Simulation summary

Task: estimate the PBEsol result for N segregated at the Σ5 (210)[001] symmetric tilt grain boundary in bcc W (1 solute atom per 0.90 nm²) (remark: only its sign in r2SCAN was checked against measurements).
Answer: Rice-Wang change in the work of separation per solute atom (negative if embrittling) (solute left where the cleavage finds it) -0.74 eV

Q: What does RPBE give for Co substituting for Al at the (112)[1-10] symmetric tilt grain boundary in θ-CuAl2 (one solute atom per 0.83 nm²) (remark: not checked against measurements; a lower, rearranged form isn't counted; the fracture surfaces are metastable)?
A: The Rice-Wang change in the work of separation per solute atom (negative if embrittling) (solute left where the cleavage finds it) is 0.76 eV.

Task: estimate the r2SCAN result for B at the Σ19 (116)[1-10] symmetric tilt grain boundary in bcc Mo (1 solute atom per 0.61 nm²) (remark: only its sign was checked against measurements).
Answer: Rice-Wang change in the work of separation per solute atom (negative if embrittling) (solute at its most stable site on either fracture surface) 0.33 eV and change in the work of separation per area (solute at its most stable site on either fracture surface) 0.09 J/m²

Task: estimate the RPBE result for Al substituting for Si at the coincidence interface of C54 TiSi2(001) with Ru(0001) (one solute atom per 0.79 nm², matched at 1:3 surface cells, rotated by 29.9°, Ru strained by 2% and 1.4%, with a the shortest axis and c the longest) (remark: the same calculation in r2SCAN missed its lab check; an idealized interface, with no sites tried inside the Ru; the conductor would break within itself first).
Answer: Rice-Wang change in the work of separation per solute atom (negative if embrittling) (solute on the TiSi2 fracture surface) -0.40 eV

Q: What does RPBE give for Zn solute atom at the [1-10]-axis Σ11 symmetric tilt CSL boundary on the (113) plane of fcc Rh (1 solute atom per 0.84 nm²) (remark: only its sign in r2SCAN was checked against measurements)?
A: The Rice-Wang change in the work of separation per solute atom (negative if embrittling) (solute left where the cleavage finds it) is -0.54 eV.

Task: estimate the r2SCAN result for S at the coincidence interface of Mo(110) with β-Si3N4(0001) (one solute atom per 1.05 nm², matched at 15:2 surface cells, rotated by 19.5°, Si3N4 strained by 3.6% and 1.5%) (remark: this method missed its lab check; an idealized interface, with no sites tried inside the Si3N4; the fracture surfaces are metastable; includes a transfer of charge that parted faces wouldn't have).
Answer: Rice-Wang change in the work of separation per solute atom (negative if embrittling) (solute on the Si3N4 fracture surface) -0.40 eV and change in the work of separation per area (solute on the Si3N4 fracture surface) -0.06 J/m²

Task: estimate the r2SCAN result for an interstitial H solute at the [001] Σ5 (310) symmetric tilt grain boundary in C1 CoSi2 (1 solute atom per 0.89 nm²) (remark: not checked against measurements; the host has moments that may be an artifact; the fracture surfaces are metastable).
Answer: Rice-Wang change in the work of separation per solute atom (negative if embrittling) (solute at its most stable site on either fracture surface) -0.63 eV, change in the work of separation per area (solute at its most stable site on either fracture surface) -0.11 J/m² and free-surface segregation energy from an interstitial site in bulk CoSi2 (negative if bound) (solute at its most stable site on either fracture surface) -1.46 eV

Task: estimate the PBEsol result for cobalt at the coincidence-lattice interface of ruthenium (0001) with the titanium-terminated (111) face of TiN (one solute per 1.01 nm² of interface, lattice-matched at 16:13 surface cells with a 13.9° twist, mismatch strain of 0.3% and 0.3% taken up by TiN) (remark: the same calculation in r2SCAN missed its lab check; an idealized interface, with no sites tried inside the TiN; the conductor would break within itself first).
Answer: Rice-Wang change in the work of separation per solute atom (negative if embrittling) (solute on the Ru fracture surface) 0.27 eV

Task: estimate the r2SCAN result for interstitially dissolved H at the [001] symmetric tilt Σ5 (210) boundary in CsCl-type RuAl (1 solute atom per 1.19 nm²) (remark: not checked against measurements; the host has moments that may be an artifact).
Answer: Rice-Wang change in the work of separation per solute atom (negative if embrittling) (solute at its most stable site on either fracture surface) -0.74 eV, change in the work of separation per area (solute at its most stable site on either fracture surface) -0.10 J/m² and free-surface segregation energy from an interstitial site in bulk RuAl (negative if bound) (solute at its most stable site on either fracture surface) -1.15 eV

Q: What does RPBE give for the nitrogen impurity at the asymmetric Σ9 CSL boundary on (111)/(-1-15), tilted about [1-10], in fcc Cu (1 solute atom per 1.00 nm²) (remark: only its sign in r2SCAN was checked against measurements)?
A: The Rice-Wang change in the work of separation per solute atom (negative if embrittling) (solute left where the cleavage finds it) is -0.30 eV.

Task: estimate the RPBE result for interstitial O segregated to the IrAl(110)/WC-structured TaN(0001) interface with Ta termination of the TaN (one solute per 1.14 nm² of interface, lattice-matched at 9:16 surface cells with a 5.9° twist, mismatch strain of -0.4% and -4.2% taken up by TaN) (remark: the same calculation in r2SCAN missed its lab check; an idealized interface, with no sites tried inside the TaN; the conductor would break within itself first).
Answer: Rice-Wang change in the work of separation per solute atom (negative if embrittling) (solute on the TaN fracture surface) -3.00 eV

Task: estimate the PBEsol result for C at the Ir/TiN coincidence phase boundary with (111) planes facing each other and Ti-terminated TiN (one solute per 1.02 nm² of interface, lattice-matched at 16:13 surface cells with a 13.9° twist, mismatch strain of 0.8% and 0.8% taken up by TiN) (remark: the same calculation in r2SCAN missed its lab check; an idealized interface, with no sites tried inside the TiN; the conductor would break within itself first).
Answer: Rice-Wang change in the work of separation per solute atom (negative if embrittling) (solute on the Ir fracture surface) -0.03 eV

Q: What does r2SCAN give for manganese on Ru sites in the RuAl(110) / Ti-terminated TiN(111) coincidence interface (one solute per 1.64 nm² of interface, lattice-matched at 13:21 surface cells with a 11.3° twist, mismatch strain of 1.7% and -1.2% taken up by TiN) (remark: this method missed its lab check; an idealized interface, with no sites tried inside the TiN; the conductor would break within itself first)?
A: The Rice-Wang change in the work of separation per solute atom (negative if embrittling) (solute on the RuAl fracture surface) is -0.66 eV and the change in the work of separation per area (solute on the RuAl fracture surface) is -0.06 J/m².

Task: estimate the PBEsol result for Al substituting for Ni at the Σ5 (210)[001] symmetric tilt grain boundary in fluorite NiSi2 (one solute atom per 1.30 nm²) (remark: not checked against measurements; the fracture surfaces are metastable; the cut leaves faces that lie above the crystal's plain ones).
Answer: Rice-Wang change in the work of separation per solute atom (negative if embrittling) (solute at its most stable site on either fracture surface) -0.98 eV

Q: What does r2SCAN give for fluorine incorporated interstitially at the coincidence phase boundary between Si-terminated, (111)-oriented CoSi2 and (0001)-oriented titanium (one solute atom per 0.86 nm², with Ti strained -2.2% and -2.2% to fit a 7:12 surface-cell match at 10.9° rotation) (remark: this method missed its lab check; an idealized interface, with no sites tried inside the Ti; the partner has distorted; the fracture surfaces are metastable; the host has moments that may be an artifact; the interface was relaxed in a higher electronic state; the conductor would break within itself first)?
A: The Rice-Wang change in the work of separation per solute atom (negative if embrittling) (solute on the Ti fracture surface) is -1.61 eV and the change in the work of separation per area (solute on the Ti fracture surface) is -0.30 J/m².

Task: estimate the RPBE result for nitrogen segregated at the Rh(111)∥Ti(0001) coincidence interface (one solute atom per 1.00 nm², with Ti strained 1.6% and 1.6% to fit a 16:13 surface-cell match at 13.9° rotation) (remark: the same calculation in r2SCAN missed its lab check; an idealized interface, with no sites tried inside the Ti; a lower, rearranged form isn't counted; the conductor would break within itself first).
Answer: Rice-Wang change in the work of separation per solute atom (negative if embrittling) (solute on the Ti fracture surface) -1.09 eV

Task: estimate the RPBE result for interstitial B at the (011) twin boundary in C54 TiSi2 (area per solute 1.13 nm², axis convention a < b < c) (remark: not checked against measurements; the fracture surfaces are metastable).
Answer: Rice-Wang change in the work of separation per solute atom (negative if embrittling) (solute left where the cleavage finds it) -0.57 eV

Task: estimate the PBEsol result for substitutional Mg on Si sites at the (110) twin boundary of MnP-type NiSi (1 solute atom per 0.68 nm²) (remark: not checked against measurements; the fracture surfaces are metastable).
Answer: Rice-Wang change in the work of separation per solute atom (negative if embrittling) (solute at its most stable site on either fracture surface) -0.64 eV

Task: estimate the r2SCAN result for P at the Rh/TiN coincidence phase boundary with (111) planes facing each other and Ti-terminated TiN (one solute per 1.00 nm² of interface, lattice-matched at 16:13 surface cells with a 13.9° twist, mismatch strain of -0.4% and -0.4% taken up by TiN) (remark: this method missed its lab check; an idealized interface, with no sites tried inside the TiN; the conductor would break within itself first).
Answer: Rice-Wang change in the work of separation per solute atom (negative if embrittling) (solute on the Rh fracture surface) -1.26 eV and change in the work of separation per area (solute on the Rh fracture surface) -0.20 J/m²

Q: What does r2SCAN give for P replacing Ni at the Σ7 (321) symmetric tilt boundary about [-111] in CsCl-type NiAl (1 solute atom per 0.92 nm²) (remark: not checked against measurements)?
A: The Rice-Wang change in the work of separation per solute atom (negative if embrittling) (solute at its most stable site on either fracture surface) is -1.11 eV, the change in the work of separation per area (solute at its most stable site on either fracture surface) is -0.19 J/m² and the free-surface segregation energy from a substitutional site in bulk NiAl (negative if bound) (solute at its most stable site on either fracture surface) is -2.76 eV.

Q: What does r2SCAN give for Ti substituting for Si at the coincidence interface of Si-terminated CoSi2(111) with β-Si3N4(0001) (one solute atom per 0.49 nm², matched at 4:1 surface cells, rotated by 0°, Si3N4 strained by -1.2% and -1.2%) (remark: this method missed its lab check; an idealized interface, with no sites tried inside the Si3N4; the fracture surfaces are metastable)?
A: The Rice-Wang change in the work of separation per solute atom (negative if embrittling) (solute on the CoSi2 fracture surface) is 0.01 eV and the change in the work of separation per area (solute on the CoSi2 fracture surface) is 0.00 J/m².

Q: What does PBEsol give for fluorine interstitial at the coincident-site interface joining the tetragonal polymorph of WSi2(110) to the N-terminated TiN(111) face (one solute per 0.71 nm² of interface, lattice-matched at 4:9 surface cells with a 0.2° twist, mismatch strain of 1.2% and 0.4% taken up by TiN) (remark: the same calculation in r2SCAN missed its lab check; an idealized interface, with no sites tried inside the TiN)?
A: The Rice-Wang change in the work of separation per solute atom (negative if embrittling) (solute on the WSi2 fracture surface) is -1.77 eV.

Task: estimate the r2SCAN result for Ta substituting for Rh at the Σ3 (112)[1-10] symmetric tilt grain boundary in CsCl-type RhAl (one solute atom per 0.87 nm²) (remark: not checked against measurements).
Answer: Rice-Wang change in the work of separation per solute atom (negative if embrittling) (solute at its most stable site on either fracture surface) 0.14 eV, change in the work of separation per area (solute at its most stable site on either fracture surface) 0.03 J/m² and free-surface segregation energy from a substitutional site in bulk RhAl (negative if bound) (solute at its most stable site on either fracture surface) -1.05 eV

Task: estimate the RPBE result for Zn at the (11-24)[1-100] symmetric tilt grain boundary in hcp Ru (one solute atom per 0.65 nm²) (remark: only its sign in r2SCAN was checked against measurements).
Answer: Rice-Wang change in the work of separation per solute atom (negative if embrittling) (solute at its most stable site on either fracture surface) -1.16 eV

Task: estimate the rev-vdW-DF2 result for the Ir(111)/double-layer graphene coincidence interface containing Th (1 solute atom/0.83 nm², supercell matching 13:16 surface cells, rotation θ = 13.9°, ε(graphene) = -0.5%, -0.5%) (remark: the same calculation in r2SCAN missed its lab check; an idealized interface, with no sites tried inside the graphene).
Answer: Rice-Wang change in the work of separation per solute atom (negative if embrittling) (solute on the Ir fracture surface) 0.38 eV

Q: What does RPBE give for Nb segregant at the coincidence interface between Cu(111) and β-Si3N4(0001) (one solute per 0.50 nm² of interface, lattice-matched at 9:1 surface cells with a 0° twist, mismatch strain of -0.3% and -0.3% taken up by Si3N4) (remark: the same calculation in r2SCAN missed its lab check; an idealized interface, with no sites tried inside the Si3N4; the conductor would break within itself first; the fracture surfaces are metastable)?
A: The Rice-Wang change in the work of separation per solute atom (negative if embrittling) (solute on the Cu fracture surface) is 0.82 eV.

Q: What does r2SCAN give for oxygen interstitial at the coincident-site interface joining the tetragonal polymorph of MoSi2(110) to the N-terminated TiN(111) face (one solute per 0.71 nm² of interface, lattice-matched at 4:9 surface cells with a 0.1° twist, mismatch strain of 0.9% and 0.6% taken up by TiN) (remark: this method missed its lab check; an idealized interface, with no sites tried inside the TiN; the fracture surfaces are metastable)?
A: The Rice-Wang change in the work of separation per solute atom (negative if embrittling) (solute on the TiN fracture surface) is 1.73 eV and the change in the work of separation per area (solute on the TiN fracture surface) is 0.39 J/m².

Task: estimate the PBEsol result for N at the Σ3 (112)[1-10] symmetric tilt grain boundary in fcc Ir (one solute atom per 0.72 nm²) (remark: only its sign in r2SCAN was checked against measurements).
Answer: Rice-Wang change in the work of separation per solute atom (negative if embrittling) (solute left where the cleavage finds it) -2.01 eV

Task: estimate the RPBE result for Cl substituting for Sc at the Σ5 (210)[001] symmetric tilt grain boundary in L12 Al3Sc (one solute atom per 1.12 nm²) (remark: not checked against measurements).
Answer: Rice-Wang change in the work of separation per solute atom (negative if embrittling) (solute at its most stable site on either fracture surface) -2.90 eV

Q: What does RPBE give for Mn segregant at the Ta-terminated Cu(111)/WC-type TaN(0001) coincidence interface (one solute per 0.66 nm² of interface, lattice-matched at 4:3 surface cells with a 30° twist, mismatch strain of -0.6% and -0.6% taken up by TaN) (remark: the same calculation in r2SCAN missed its lab check; an idealized interface, with no sites tried inside the TaN; the conductor would break within itself first)?
A: The Rice-Wang change in the work of separation per solute atom (negative if embrittling) (solute on the TaN fracture surface) is 0.00 eV.

Q: What does r2SCAN give for N at the coincidence interface of Cu(111) with Ru(0001) (one solute atom per 0.72 nm², matched at 13:12 surface cells, rotated by 16.1°, Ru strained by -2.7% and -2.7%) (remark: this method missed its lab check; an idealized interface, with no sites tried inside the Ru; the conductor would break within itself first)?
A: The Rice-Wang change in the work of separation per solute atom (negative if embrittling) (solute on the Ru fracture surface) is -1.23 eV and the change in the work of separation per area (solute on the Ru fracture surface) is -0.27 J/m².

Q: What does rev-vdW-DF2 give for interstitial O at the coincidence interface of tetragonal MoSi2(110) with two sheets of graphene (1 solute atom/0.71 nm², supercell matching 4:13 surface cells, rotation θ = 13.9°, ε(graphene) = 2.1%, 1.8%) (remark: the same calculation in r2SCAN missed its lab check; an idealized interface, with no sites tried inside the graphene)?
A: The Rice-Wang change in the work of separation per solute atom (negative if embrittling) (solute on the MoSi2 fracture surface) is -0.30 eV.